YMg2O2(PO4) in C2, No. 5; r²SCAN+rVV10; mass per unit volume 3.78 g cm⁻³; E_compound − E_competing phases 105 meV atom⁻¹; energy of cohesion 5.98 eV atom⁻¹
SnWO5 in P2_1, No. 4; r²SCAN+rVV10; formation enthalpy -2.1 eV atom⁻¹
ZrNbAl in P6mm, No. 183, no spin; r2SCAN; mass per unit volume 6.23 g cm⁻³; energy of cohesion 5.60 eV atom⁻¹; electronic density of states at the Fermi level N(E_F) 0.561 per eV per atom
TeO3 in Im-3; DD-r²SCANH with spin-orbit coupling; bandgap difference (lowest direct − fundamental, DD-r2SCANH) 0.05 eV